According to AM05, HfTi5Fe4Ni2 [I4/mmm] (remark: doubtful: it includes the strain energy of another functional's geometry) has an alloy formation enthalpy from the P4/mmm parent compounds Hf3Fe2Ni and Ti3Fe2Ni of 21.07 meV atom⁻¹.